Cs3SrCd2Br9 (P-3m1, trigonal) by HSE -> computed smallest direct gap 3.40 eV, bandgap calculated with spin–orbit coupling (SOC) 3.24 eV, computed minimum vertical band gap in the presence of SOC 3.25 eV
LaTiTaO6 (C2, monoclinic) by r²SCAN -> computed smallest direct gap 4.05 eV, bandgap calculated with spin–orbit coupling (SOC) 3.91 eV
RaCrTeO6 (C2, monoclinic) by HSE -> computed smallest direct gap 2.86 eV, bandgap calculated with spin–orbit coupling (SOC) 2.85 eV
YbOCl (R-3m) by HSE -> computed smallest direct gap 4.35 eV
La3LuCu2O8 (P4mm, tetragonal) by r2SCAN+U -> computed smallest direct gap 0.93 eV
BaSn2GeBr8 (P2/m, monoclinic) by r2SCAN+rVV10 -> computed smallest direct gap 2.42 eV, bandgap calculated with spin–orbit coupling (SOC) 1.90 eV
Tl2BaP4O12 (I-4, tetragonal) by HSE -> computed smallest direct gap 5.97 eV, bandgap calculated with spin–orbit coupling (SOC) 5.26 eV, computed minimum vertical band gap in the presence of SOC 5.59 eV
Mn2ZrTe4 (C2/m, monoclinic) by HSE -> computed smallest direct gap 0.10 eV
LiFeSe4O10 (Pnc2) by HSE -> computed smallest direct gap 2.93 eV
C24H30Co2N4O16 (P-1) by r2SCAN+rVV10 -> computed smallest direct gap 1.53 eV
Cu2CoF6 (C2/m) by HSE -> computed smallest direct gap 4.22 eV
C12H9Cl2N5OZn2 (C2/c) by HSE -> computed smallest direct gap 4.24 eV, bandgap calculated with spin–orbit coupling (SOC) 4.22 eV
Yb5O4(SeO3)2Cl3 (C2/m) by HSE -> computed smallest direct gap 3.94 eV
Rb2Cd2PdCl8 (C2/m, monoclinic) by HSE -> computed smallest direct gap 3.39 eV, bandgap calculated with spin–orbit coupling (SOC) 3.33 eV
C20H13ClS (P-1, triclinic) by r2SCAN+rVV10 -> computed smallest direct gap 1.80 eV
GaNbVO6 (P42nm, tetragonal) by HSE -> computed smallest direct gap 3.04 eV
TbErSe2Br2 (Pmm2, orthorhombic) by HSE (remark: 4f levels left out) -> computed smallest direct gap 3.15 eV
C8H13CdCl2N5O4 (P-1, triclinic) by HSE -> computed smallest direct gap 4.45 eV, bandgap calculated with spin–orbit coupling (SOC) 4.45 eV
Cs3TmAc2Se6 (C2/m, monoclinic) by HSE (remark: 4f levels left out) -> computed smallest direct gap 3.22 eV, bandgap calculated with spin–orbit coupling (SOC) 2.83 eV, computed minimum vertical band gap in the presence of SOC 3.09 eV
K3Pm2TbTe6 (C2/m) by r2SCAN+rVV10 (remark: 4f levels left out) -> computed smallest direct gap 2.09 eV, bandgap calculated with spin–orbit coupling (SOC) 1.21 eV, computed minimum vertical band gap in the presence of SOC 1.96 eV
(C6H10N2)Cl2 (P-1, triclinic) by r2SCAN+rVV10 -> computed smallest direct gap 4.40 eV
Ca2YTcO6 (P21/c, monoclinic) by HSE -> computed smallest direct gap 1.49 eV
Rb3Tl3CrBr8 (C2/m, monoclinic) by HSE -> computed smallest direct gap 2.95 eV, bandgap calculated with spin–orbit coupling (SOC) 2.88 eV
Ho2CuB4O10 (P21/c, monoclinic) by HSE (remark: 4f levels left out) -> computed smallest direct gap 3.93 eV